Calculated properties

* Lu4Te3S3O (C2, monoclinic): MACE-MPA-0 (machine-learned potential) highest zone-centre vibration of the computed cell 355.3 cm⁻¹
* Mg4Zn3HgF8 (R-3m, rhombohedral): DFT (PBEsol) highest zone-centre vibration of the computed cell 536.1 cm⁻¹
* Sr2Ag2TeSBr2 (Imma, orthorhombic): PET-OMAD-S (machine-learned potential) highest zone-centre vibration of the computed cell 208.0 cm⁻¹
* Ru6GaGe (P-6m2): HISS highest zone-centre vibration of the computed cell 277.5 cm⁻¹
* Th2Pb2IBr11 (P1, triclinic): DFT (PBEsol) highest zone-centre vibration of the computed cell 204.3 cm⁻¹, energy of mixing from ThPbI6 and ThPbBr6 in the P-31c structure 1.357 meV/atom, hole mass (harmonic mean over directions) 0.668 m_e
* Pt4NiPd3Ge4 (I-42m, tetragonal): PET-OMat-S (machine-learned potential) highest zone-centre vibration of the computed cell 277.4 cm⁻¹
* K2IBr3 (C2/m, monoclinic): r2SCAN meta-GGA highest zone-centre vibration of the computed cell 181.2 cm⁻¹
* Cs2NaLaBr4Cl2 (I4/mmm): DFT (PBEsol) highest zone-centre vibration of the computed cell 250.7 cm⁻¹
* Ba2TiRuO6 (Fm-3m, cubic): DFT (PBEsol) highest zone-centre vibration of the computed cell 730.7 cm⁻¹, Poisson's ratio (Hill average) 0.260, longitudinal speed of sound in a polycrystal 6.870 km/s, transverse speed of sound in a polycrystal 3.910 km/s, elastic Debye temperature 557.6 K
* ThZrTiO6 (Cm, monoclinic): SevenNet-0 (machine-learned potential) highest zone-centre vibration of the computed cell 705.1 cm⁻¹, energy of mixing from ThTi2O6 and ThZr2O6 in the C2/m structure 11.82 meV/atom
* La4ZnCdAs8 (I-42m): PET-MAD-S 1.6 (machine-learned potential) highest zone-centre vibration of the computed cell 204.8 cm⁻¹
* Sr6TiMnSn2O14 (Amm2, orthorhombic): DFT (PBEsol) highest zone-centre vibration of the computed cell 881.9 cm⁻¹, largest spin moment on one atom 2.453 μB
* SrPd2As4 (I4/mmm, tetragonal): MACE-MPA-0 (machine-learned potential) highest zone-centre vibration of the computed cell 243.7 cm⁻¹
* Sb4SiS8 (F-43m, cubic): DFT (PBEsol) highest zone-centre vibration of the computed cell 462.9 cm⁻¹, median energy of the optical transitions 3.606 eV, Poisson's ratio (Hill average) 0.426, longitudinal speed of sound in a polycrystal 3.579 km/s, transverse speed of sound in a polycrystal 1.285 km/s, elastic Debye temperature 148.3 K
* Tl2MnBr2Cl4 (I4/mmm, tetragonal): PET-OMat-S (machine-learned potential) highest zone-centre vibration of the computed cell 332.1 cm⁻¹, energy of mixing from Tl2MnBr6 and Tl2MnCl6 in the Fm-3m structure -0.577 meV/atom
* CsKAs3 (Fmmm, orthorhombic): DFT (PBEsol) highest zone-centre vibration of the computed cell 283.6 cm⁻¹
* Mo5WAl8 (Amm2, orthorhombic): PET-MAD-S 1.6 (machine-learned potential) highest zone-centre vibration of the computed cell 351.9 cm⁻¹
* SnSi3O8 (P3m1): rigid-ion Morse (force field) highest zone-centre vibration of the computed cell 1134 cm⁻¹
* BaSr2Ru3O9 (R3m, rhombohedral): SevenNet-0 (machine-learned potential) highest zone-centre vibration of the computed cell 608.2 cm⁻¹
* YRhZn2Cd2 (Imm2, orthorhombic): PET-OMat-S (machine-learned potential) highest zone-centre vibration of the computed cell 271.0 cm⁻¹
* TaV4S8 (C2/m): PET-OMat-S (machine-learned potential) (remark: doubtful: it relaxed to a cell whose proportions differ from the given one's by over 8%) highest zone-centre vibration of the computed cell 455.2 cm⁻¹, energy of mixing from V5S8 and Ta5S8 in the C2/m structure 11.47 meV/atom
* MgZnSiGeO6 (Cm, monoclinic): rigid-ion Morse (force field) highest zone-centre vibration of the computed cell 882.2 cm⁻¹
* Ca3NbVO8 (Cm): CHGNet 0.3.0 (machine-learned potential) highest zone-centre vibration of the computed cell 846.4 cm⁻¹
* BaCaAg2TeSF2 (Imm2, orthorhombic): SevenNet-l3i5 (machine-learned potential) highest zone-centre vibration of the computed cell 288.7 cm⁻¹